Computed values

[rev-vdW-DF2] HI adsorbed on Mo(110) precovered with 10.7 O per nm², 1.12 nm² cell (remark: the layer has a lower arrangement that the search missed): shortest I–Mo bond length between adsorbate and surface = 2.86 angstrom, intra-adsorbate I–H bond length = 1.66 angstrom